Formula	Space group	Theory	Shear elastic modulus [GPa]	Young's modulus [GPa]	Poisson's ratio σ	Density [g/cm^3]	B [GPa]	Elastic anisotropy index Aᵁ	experiment
GaAl2N3	Cc	r²SCAN	125	312	0.25	4.27	206	1.2	-
GdScO3	R-3, rhombohedral	r²SCAN	66.0	174	0.32	6.22	156	0.40	GdScO3 (perovskite, Pnma): density = 6.638 g/cm³ (from unit-cell volume)
KLa5V2O13	C2/m, monoclinic	r²SCAN	38.8	103	0.33	5.21	98.5	0.34	-
AgZn3	Cmcm, orthorhombic	r²SCAN	43.1	113	0.31	8.49	99.4	0.18	-